Compound & Space group & System & Functional & Result \\
\hline
V2C & Pbcn & dilute Cu solute & r²SCAN & Cu solution enthalpy 2.20 eV; enthalpy of solution of Cu at saturation 2.20 eV; Cu solute misfit volume ΔV -0.3 Å3; excess of the dissolution enthalpy at saturation over its element-referenced value 0.00 eV \\
B$_2$Ir & No. 59 & Cu at infinite dilution & r²SCAN & Cu solution enthalpy 0.94 eV; enthalpy of solution of Cu at saturation 1.04 eV; Cu solute misfit volume ΔV 5.6 Å3; excess of the dissolution enthalpy at saturation over its element-referenced value 0.10 eV \\
Sc$_3$Si$_5$ & No. 189 & Cu at infinite dilution & GGA-PBEsol & Cu solution enthalpy -0.21 eV; enthalpy of solution of Cu at saturation 0.28 eV; Cu solute misfit volume ΔV 2.2 Å3 \\
NiIr7 & Fm-3m & dilute Cu solute & r²SCAN & Cu solution enthalpy 0.32 eV; enthalpy of solution of Cu at saturation 0.32 eV; Cu solute misfit volume ΔV -2.0 Å3; excess of the dissolution enthalpy at saturation over its element-referenced value 0.00 eV \\
AlB2-type B$_2$Zr & No. 191 & Cu at infinite dilution & r²SCAN & Cu solution enthalpy 0.87 eV; enthalpy of solution of Cu at saturation 1.14 eV; Cu solute misfit volume ΔV 9.1 Å3; excess of the dissolution enthalpy at saturation over its element-referenced value 0.27 eV \\
Co$_5$Fe$_6$Mn & No. 65 & Cu at infinite dilution & r²SCAN & Cu solution enthalpy -0.14 eV; enthalpy of solution of Cu at saturation -0.04 eV; Cu solute misfit volume ΔV -1.5 Å3; excess of the dissolution enthalpy at saturation over its element-referenced value 0.09 eV \\
Pt$_7$Sb & No. 225 & Cu at infinite dilution & r²SCAN & Cu solution enthalpy -1.08 eV; enthalpy of solution of Cu at saturation -0.42 eV; Cu solute misfit volume ΔV -8.2 Å3; excess of the dissolution enthalpy at saturation over its element-referenced value 0.66 eV \\
Nb2Pt3 & Immm & dilute Cu solute & r²SCAN & Cu solution enthalpy 0.23 eV; enthalpy of solution of Cu at saturation 0.34 eV; Cu solute misfit volume ΔV -2.6 Å3; excess of the dissolution enthalpy at saturation over its element-referenced value 0.11 eV \\
AlCo$_{28}$ & No. 217 & Cu at infinite dilution & r²SCAN & Cu solution enthalpy 0.26 eV; enthalpy of solution of Cu at saturation 0.26 eV; Cu solute misfit volume ΔV -1.2 Å3; excess of the dissolution enthalpy at saturation over its element-referenced value 0.00 eV \\
Rh$_4$Ru & No. 166 & Cu at infinite dilution & r²SCAN & Cu solution enthalpy 0.23 eV; enthalpy of solution of Cu at saturation 0.23 eV; Cu solute misfit volume ΔV -1.5 Å3; excess of the dissolution enthalpy at saturation over its element-referenced value 0.00 eV \\
Co$_7$Ni & No. 225 & Cu at infinite dilution & r²SCAN & Cu solution enthalpy 0.35 eV; enthalpy of solution of Cu at saturation 0.35 eV; Cu solute misfit volume ΔV 0.6 Å3; excess of the dissolution enthalpy at saturation over its element-referenced value 0.00 eV \\
CoFeZr & No. 74 & Cu at infinite dilution & r²SCAN & Cu solution enthalpy -0.01 eV; enthalpy of solution of Cu at saturation 0.13 eV; Cu solute misfit volume ΔV -6.9 Å3; excess of the dissolution enthalpy at saturation over its element-referenced value 0.13 eV \\